Formula  Case  Method  Remark  Result
bare Al(111) surface  ordered monolayer of the thiol C11H25NS (R-SH → RS* + ½ H2, R = 11-aminoundecyl), 3.63 molecules/nm², 1 per cell  optB88-vdW on rev-vdW-DF2 geometries  this kind of calculation missed its lab check; such changes were mostly too negative; noisy by about 0.05 eV; a thicker slab binds a little more weakly  work function change upon coating -0.50 eV
unmodified AlN (10-10) surface  ordered monolayer of the thiol C11H22S (R-SH → RS* + H*, R = undec-10-enyl, H* on a surface anion), 2.59 molecules/nm², 2 per cell  rev-vdW-DF2  this kind of calculation missed its lab check; such changes were mostly too negative  surface-dipole contribution to the work function change on coating (vacuum-level step, no band bending) -0.57 eV
unmodified MgO (100) surface  ordered monolayer of the amine C8H19N (R-NH2 → RNH2*, R = octyl), 4.55 molecules/nm², 2 per cell  r2SCAN+rVV10 on rev-vdW-DF2 geometries  this kind of calculation missed its lab check; such changes were mostly too negative  surface-dipole contribution to the work function change on coating (vacuum-level step, no band bending) -1.53 eV
unmodified NiAl (110) surface  ordered monolayer of the phosphonic acid C11H25O4P (R-PO(OH)2 → RPO3H* + ½ H2, R = 11-hydroxyundecyl), 3.46 molecules/nm², 2 per cell  r2SCAN+rVV10 on rev-vdW-DF2 geometries  this kind of calculation missed its lab check; such changes were mostly too negative  work function change upon coating -1.32 eV
bare Ru(0001)  ordered monolayer of the carboxylic acid C8H8O2 (R-COOH → RCOO* + ½ H2, R = benzyl), 3.17 molecules per nm², 1 per cell  r2SCAN+rVV10 on rev-vdW-DF2 geometries  this kind of calculation missed its lab check; such changes were mostly too negative  work function change upon coating -1.33 eV
bare Ir(111)  ordered monolayer of the carboxylic acid C8H8O2 (R-COOH → RCOO* + ½ H2, R = benzyl), 4.49 molecules per nm², 2 per cell  optB88-vdW on rev-vdW-DF2 geometries  this kind of calculation missed its lab check; such changes were mostly too negative; noisy by about 0.05 eV  work function change upon coating -1.89 eV
bare Ta(110) surface  ordered monolayer of the thiol C6HF5S (R-SH → RS* + ½ H2, R = pentafluorophenyl), 3.26 molecules/nm², 2 per cell  BEEF-vdW on rev-vdW-DF2 geometries  this kind of calculation missed its lab check; such changes were mostly too negative; a ring has leant over, and binds through its carbons  work function change upon coating 0.63 eV
HfO2(001) (monoclinic, clean surface)  ordered monolayer of the alcohol C10H5F17O (R-OH → RO* + H*, R = 1H,1H,2H,2H-perfluorodecyl, H* on a surface anion), 1.9 molecules/nm², 1 per cell  r2SCAN+rVV10 on rev-vdW-DF2 geometries  this kind of calculation missed its lab check; such changes were mostly too negative; the surface may rebuild to a lower form; the reference surface relaxed to a lower form  surface-dipole contribution to the work function change on coating (vacuum-level step, no band bending) -0.57 eV